Simulation summary

optPBE-vdW predicts that the (100) Mg2 Mn1 Se3 surface (Imm2, No. 44) (4.2 Å thick film) (remark: not the ground state) has an ionization potential (IP) of 5.64 eV.
DFT-r2SCAN predicts that the (001) In6 La1 Ni4 surface (I4̄2m, No. 121) (9.5 Å thick film) has an average DOS within approximately ±0.2 eV of the Fermi level of 0.669 states/eV per atom.
DFT-r2SCAN gives the (112̄0) Au1 Bi1 Sn1 surface (P3m1, No. 156) (6.3 Å thick film) an average DOS within approximately ±0.2 eV of the Fermi level of 0.461 states/eV per atom.
DFT-HSE06 gives the (110) facet of ZnCN₂ (zinc cyanamide) (I4̄2d, No. 122) (15.5 Å thick film) an average nearest-neighbour interatomic distance of 1.402 Å, a slab thickness between the outermost nuclei of 14.19 Å and a minimum interatomic distance of 1.183 Å.
AM05 predicts that F5 Lu1 Sr1 (C2/c, No. 15) has a theoretical band gap E_g of 6.92 eV.
PET-OMat-S (machine-learned potential) predicts that the point defect Ba_Na in NaBiF₆ (sodium hexafluorobismuthate) (R3̄, No. 148) (site fraction 1/4) has an energy of substitution of -4.36 eV.
PET-MAD-S 1.6 (machine-learned potential) predicts that Ge5 Sc10 Ta1 (C2/m, No. 12) (dopants on nearby sites) has a pair interaction energy (negative = attractive) of -0.381 eV.
DFT-PBEsol gives the (010) Co1 Ta5 surface (Cmmm, No. 65) (13.3 Å thick film) an average DOS within approximately ±0.2 eV of the Fermi level of 1.047 states/eV per atom.